With r2SCAN on HSE06 geometries, we obtain for a hydrogen interstitial defect complexed with substitutional carbon on the nitrogen site in AlN (charge +1, spin 1/2, about Cs symmetry, nucleus: N with 4 Al at 1.84 to 1.92 Å, 3.18 Å from the atom with the most spin) a ¹⁴N NQCC of 0.33 MHz and an integrated spin magnetization in the atom's Voronoi volume of 0.051 electrons.
Calculations on a nitrogen interstitial defect complexed with a hydrogen interstitial defect in monoclinic HfO2 (P2_1/c) (charge -1, spin 1/2, about C1 symmetry, nucleus: N with 1 H at 1.01 Å and 3 Hf at 2.21 to 2.32 Å, part of the defect and with the most spin) with HSE06 (remark: this charge is never the stable one; the sign means little, as η is near 1) yield a ¹⁴N NQCC of -2.92 MHz and an asymmetry of the EFG tensor of 0.97.
With r2SCAN on HSE06 geometries, we obtain for an oxygen interstitial defect complexed with substitutional phosphorus on the silicon site in beta-Si3N4 (charge 0, spin 1/2, about Cs symmetry, nucleus: N with 3 Si at 1.73 Å, 2.8 Å from the atom with the most spin, mean of 2 alike) a ¹⁴N NQCC of -2.24 MHz and an integrated spin magnetization in the atom's Voronoi volume of 0.018 electrons.
Calculations on substitutional carbon on the nitrogen site in c-BN (charge 0, spin 1/2, about C3v symmetry, nucleus: N with 4 B at 1.56 to 1.59 Å, 2.5 Å from the atom with the most spin, mean of 3 alike) with r2SCAN on HSE06 geometries yield a ¹⁴N NQCC of 0.29 MHz and an integrated spin magnetization in the atom's Voronoi volume of 0.053 electrons.